r2SCAN run on HfNa₂Si₂O₇ (#2) finished: bulk modulus = 61 GPa